Simulation summary

Compound, Space group, Functional, Shear modulus [GPa], Young's modulus [GPa]
hexagonal AcBeSi, P63/mmc, DFT-r2SCAN, 63, 148
rhombohedral LaTiO3, R-3c, DFT-PBE, 52, 142
tetragonal Ag2AuIn5Bi, I-4m2, DFT-r2SCAN, 12, 33
tetragonal KFe2P2, I4/mmm, r²SCAN+rVV10, 31.5, 76